Calculated properties

We ran DFT-PBEsol on Y<sub>2</sub>TaNbO<sub>8</sub> in C2 (ε<sub>biax</sub> = -0.75% in the (100) plane) and found that its longest O bond length in the first coordination shell is 1.945 Å and its (100) out-of-plane strain is 0.522 %.
When beta-TaNO in P2<sub>1</sub>/c (ε<sub>biax</sub> = -4.5% in the (001) plane) is calculated with DFT-PBE, the longest O bond length in the first coordination shell is 2.223 Å and the (001) out-of-plane strain is 3.910 %.
When AgCu<sub>7</sub>O<sub>4</sub> in C2/m (ε<sub>biax</sub> = +1.5% in the (001) plane) is calculated with DFT-PBEsol, the longest O bond length in the first coordination shell is 1.852 Å and the (001) out-of-plane strain is -2.491 %.
When LiV<sub>2</sub>O<sub>4</sub> in P2<sub>1</sub>/m (uniaxial strain ∥ [001]: -4.5%) is calculated with DFT-PBE, the longest O bond length in the first coordination shell is 2.110 Å.